{"compound": "non-crystalline Al0.54Si0.46OxNy (N/(N+O) = 0.36)", "method": "a learned potential", "density [g/cm³]": 2.831, "number density [atoms/nm³]": 84.257, "mean coordination of the cations": 4.146}
{"compound": "amorphous Sb41Se59", "method": "r²SCAN+rVV10", "remark": "a learned potential made the glass", "harmonic heat capacity (500 K) [J/(g K)]": 0.255, "harmonic heat capacity (600 K) [J/(g K)]": 0.256}